Q: What does r²SCAN give for Sc$_5$Se$_4$S$_2$ in C2/m, #12?
A: The bulk modulus is 77 GPa.

Task: estimate the r²SCAN result for TbScGeSiH$_2$ in Amm2, #38.
Answer: bulk modulus 91 GPa

Task: estimate the r²SCAN result for Cs2TiMo3O12 in P321.
Answer: bulk modulus 14 GPa

Task: estimate the PBEsol result for Li3NiIr5Zn in Cm.
Answer: bulk modulus 163 GPa

Q: What does r²SCAN give for Tl$_8$Cd$_3$Zn$_9$Te$_{16}$ in P2, #3?
A: The bulk modulus is 24 GPa.

Task: estimate the r2SCAN+rVV10 result for Sc$_5$SiTe$_5$ in C2/m, #12.
Answer: bulk modulus 60 GPa

Q: What does PBEsol give for Nb3Tc4ZnSi in I4mm?
A: The bulk modulus is 238 GPa.

Task: estimate the r²SCAN result for CaGa$_2$N$_2$ in R$\bar{3}$m, #166.
Answer: bulk modulus 135 GPa

Q: What does r²SCAN give for Nb$_2$Ni in I4/mcm, #140?
A: The bulk modulus is 203 GPa.

Q: What does r²SCAN give for TaIr in Cmcm, #63?
A: The bulk modulus is 272 GPa.

Task: estimate the r2SCAN+rVV10 result for Cs$_2$Ge$_2$Te$_5$ in P2$_1$3, #198.
Answer: bulk modulus 11 GPa

Task: estimate the r²SCAN result for Ca$_7$Sn$_2$Bi$_2$ in R$\bar{3}$m, #166.
Answer: bulk modulus 31 GPa

Q: What does r²SCAN give for GdAu$_3$O$_6$ in P$\bar{3}$m1, #164?
A: The bulk modulus is 103 GPa.

Task: estimate the r2SCAN+rVV10 result for DySi3O in P21/m.
Answer: bulk modulus 79 GPa

Q: What does PBEsol give for HfTaW3Re in R3m?
A: The bulk modulus is 265 GPa.

Task: estimate the r²SCAN result for Mn3InO6 in Ia-3.
Answer: bulk modulus 165 GPa